DFT results

- α-TiY2O5, temperature: 1500, phases: crystal: r²SCAN V_cryst (AIMD, 1500 K) 14.00 Å³/atom